Calculated properties

With ωB97M-V/SMD//B3LYP-D4, we obtain for the transition state in the aqueous cleavage of the Mo-O bond of MoO2(OH)-OMoO2OH (a cluster model of MoO3) by acid hydrolysis with H3O⁺ (3 further explicit waters, etchant at 1 mol/L, hydrolysis; at this point: Mo-O breaks) a Wiberg index of the scissile Mo–O bond to the leaving group of 0.04, an intrinsic atomic orbital (IAO) charge on the Mo center of 1.97 e and a q_IAO(leaving O) of -0.64 e.